According to PBEsol, a neutral titanium vacancy (VTi) (site 4 of 4) in Ti4WAl2C3 (R3m) (supercell of 40 atoms) has a density of electronic states g(E) within roughly 0.4 eV on either side of the Fermi level of 0.389 states/eV per atom.

At the optB88-vdW level, iridium at the copper position (IrCu) in Cu2Al3 (P-3m1) (1-in-12 replacement) shows a density of electronic states g(E) within roughly 0.4 eV on either side of the Fermi level of 0.269 states/eV per atom.